[r2SCAN+rVV10//rev-vdW-DF2] I(ads) on Ir(111) predosed with I to 5.8 atoms per nm², slab area 1.03 × 10⁻¹⁴ cm² per cell (remark: the same calculation in rev-vdW-DF2 missed its lab check on clean surfaces): chemisorption or physisorption energy (negative if bound) = -2.50 eV, shift in adsorption energy vs. the clean surface (positive if weaker) = 0.85 eV
[ωB97X-D3(BJ)] the transition state of the gas-phase ligand exchange Ni(CH2CHCH2)Cp + SiCl4 → NiCpCl + SiCl3CH2CHCH2, triplet path: distance between the Ni and C atoms of the bond being broken = 2.02 Å, bond order (Mayer) of the Ni–C bond undergoing cleavage = 0.97, distance between the Si and Cl atoms of the bond being broken = 2.08 Å, bond order (Mayer) of the Si–Cl bond undergoing cleavage = 1.03, r_Ni–Cl (forming bond) = 2.56 Å, Mayer bond order between the bond-forming Ni and Cl atoms = 0.27
[rev-vdW-DF2//r2SCAN+rVV10] hydroxylated wurtzite ZnO(10-10), with 3.0 terminal OH, 3.0 bridging OH and 3.0 H2O per nm², reaction O-H* + SiH2Cl2 → O-SiH2Cl* + HCl (first ligand exchange), 1.34 nm² cell (remark: not checked against measurements): reactant adsorption energy (negative if bound) = -0.80 eV, reaction energy with both reactants and products at infinite separation = -0.32 eV, best-site reaction energy including product desorption, from separated reactants to separated products (best of the sites found) = -0.37 eV, reaction energy ΔE, separated reactants → adsorbed products (before desorption) = -0.55 eV, ΔE_des of the gaseous product = 0.23 eV
[r2SCAN+rVV10] non-crystalline SiO2 bearing 4.1 fluorine atoms per nm², etch step (*O)SiF3 + *Si-F → *O-*Si + SiF4(g) (SiF4 leaving, with a neighbour's F; once the site has reacted with 2 HF), Si site with initial Si-F bond lengths of 1.56, 1.57 and 1.57 Å and Si-O of 1.60 Å, cleavage of the 1.60 Å bond, 1.45 nm² surface cell (remark: one patch of a glass that a learned potential made; one site of one small amorphous model; the surface is metastable, as it has a lower form; charges from the smooth valence density): atoms-in-molecules charge on the reacting oxygen atom in the transition structure = -1.62 e, atoms-in-molecules charge on the reacting fluorine atom in the transition structure = -0.84 e